DFT results

amorphous HfO2 film surface with an areal OH density of 6.7/nm², reaction O-H* + ZrCp(NMe2)3 → O-Zr(C5H5)(NMe2)2* + HNMe2 (ZrCp(NMe2)3 = (cyclopentadienyl)tris(dimethylamido)zirconium) at a full inhibitor layer of (dimethylamino)trimethylsilane (bound by SiMe3(NMe2) + H* → SiC3H9* + C2H7N; 2.5 per nm²), 1.19 nm² cell | r2SCAN+rVV10 (remark: not checked against measurements; a surface atom is drawn up, over an unknown barrier; an unconfirmed saddle; one patch of a glass that a learned potential made) | apparent activation energy relative to the separated reactants 1.21 eV | activation barrier relative to the adsorbed state 1.99 eV
bare Ru(0001), reaction [C6H17N2Si]* + HfCp2Me2 → Me* + [C6H17N2Si]Hf(C5H5)2Me* (HfCp2Me2 = bis(cyclopentadienyl)dimethylhafnium) at a full inhibitor layer of bis(dimethylamino)dimethylsilane (bound by SiMe2(NMe2)2 → SiC6H17N2* + ½ H2; 1.9 per nm²), 1.57 nm² cell | optB88-vdW//r2SCAN+rVV10 (remark: not checked against measurements; an unconfirmed saddle) | apparent activation energy relative to the separated reactants 1.53 eV | activation barrier relative to the adsorbed state 2.34 eV